DFT results

Mg2Zn2SeTe3 (space group P-4m2), on the lattice of Cd2Zn2SeTe3 / vdW-DF / lowest zone-center optical phonon frequency (negative if imaginary): 47.64 1/cm
Ta2W4Nb (space group R-3m) / DFT-PBEsol / lowest zone-center optical phonon frequency (negative if imaginary): 129.1 1/cm
ScHBr2 (space group P63/mmc) / r²SCAN+D3(BJ) / lowest zone-center optical phonon frequency (negative if imaginary): 18.97 1/cm
MgAg4Sn (space group F-43m) / DFT-PBEsol / lowest zone-center optical phonon frequency (negative if imaginary): -49.80 1/cm